Calculated properties

crystal  symmetry  system  theory  result
HfZrO₄  Pc  Si–Al complex (Si_Hf–Al_Hf), polar orthorhombic phase, alternating Hf and Zr (001) layers, charge state -1, C1 symmetry  RPBE at r²SCAN's lattice  average distance between the defect Si atom and 4 neighboring O atoms 1.672 angstrom
hafnon (HfSiO₄)  -  Y–Si complex (Y_Hf–Si_Hf), Cs-symmetric defect, net charge -1  r2SCAN  ⟨d(Si–O)⟩ (defect Si, 4 neighbors, 96-site cell, 1 k-point) 1.765 angstrom; total spin moment m_spin 0 μ_B
rutile GeO₂  -  Si–Al complex (Si_Ge–Al_Ge), q = -1, C2v  HSE06 at r²SCAN's lattice  average distance between the defect Si atom and 4 neighboring O atoms 1.788 angstrom; average distance between the defect Al atom and 6 neighboring O atoms 1.905 angstrom
cubic Y₂O₃  -  Si–Ge complex (Si_Y–Ge_Y), charge state 0, C1 symmetry  RPBE at r²SCAN's lattice  average distance between the defect Si atom and 4 neighboring O atoms 1.692 angstrom